First-principles data

HSE06 predicts that a (110) slab of In₃Ga₂Te₅ in I4/mmm (6.1-Å-thick slab) has an E_vac − E_F of 4.48 eV.
SCAN predicts that SnBiSe in P3m1 (remark: doubtful: it includes the strain energy of another functional's geometry) has an E_form of -0.22 eV atom⁻¹.
PBEsol predicts that a cadmium substitutional on manganese in CsCl-type MnPd (1 out of 16) has a D(E) averaged from about 0.4 eV below to about 0.4 eV above E_F of 0.611 states/eV per atom, a degree of spin polarisation around E_F of -4.03 %, a total spin moment m_s of the cell of 4.311 μB and a maximum site-projected spin moment of 3.882 μB.
PBEsol predicts that Mo₂P₃As in Cm has a D(E) averaged from about 0.2 eV below to about 0.2 eV above E_F of 0.167 states/eV per atom.
r2SCAN gives a neutral Bi vacancy (site 1 of 2) in SrBi2SnO6 in R3 (30-atom cell) (remark: doubtful: two programs disagree under PBEsol) a total spin moment m_s of the cell of 1 μB.
HISS predicts that a (100) slab of Ni₃Sb in I4/mmm (7.3-Å-thick slab) has an E_vac − E_F of 4.68 eV.
HSE06 gives a neutral yttrium monovacancy in BaYPt₂P₂ in P-3m1 (24-atom supercell, referenced to the pure elements) (remark: doubtful: it includes the strain energy of another functional's geometry) a formation energy of 5.86 eV.
r2SCAN gives Fe substituting for As in Cu3AsS4 in P-43m (1 in 4) a D(E) averaged from about 0.4 eV below to about 0.4 eV above E_F of 0.438 states/eV per atom, a degree of spin polarisation around E_F of 10.87 %, a total spin moment m_s of the cell of 3.351 μB and a maximum site-projected spin moment of 3.430 μB.
PBEsol predicts that a (11-20) slab of BaLaNi₂As₂ in P-3m1 (8.2-Å-thick slab) has an E_vac − E_F of 3.40 eV.
r2SCAN predicts that an antimony substitutional on tin in Cu₃Sn₂Bi in P6₃/mmc (1 out of 12) has a substitution energy of -0.01 eV.
rVV10 predicts that an aluminum substitutional on tin in PbSnS₃ in Pnma (1 out of 8) has a substitution energy of -0.83 eV.
TASK gives the (100) surface of FeCoPd2 in I4/mmm (7.5 Å film) a net magnetization of 1.52 μB per atom.
r2SCAN gives Co6Al3Ga5 in Pm an E_form of -0.27 eV atom⁻¹.
PBEsol gives the (100) surface of NdRh2Ge2 in I4/mmm (4.1 Å film) a mean nearest-neighbor separation of 2.494 Å, an extent of the slab's atomic coordinates along the surface normal of 2.580 Å and a shortest nearest-neighbor distance of 2.389 Å.
r²SCAN+D3(BJ) gives neutral selenium on the tellurium site (site 1 of 4) in HfZrSe₂Te₂ in Pm (24-atom supercell, referenced to the pure elements) a formation energy of -0.77 eV.
r²SCAN+D3(BJ)-ATM gives a chlorine substitutional on oxygen (4-fold site) in TiTa₃O₆ in R-3 (1 out of 24) (remark: doubtful: it includes the strain energy of another functional's geometry) a substitution energy of 3.89 eV.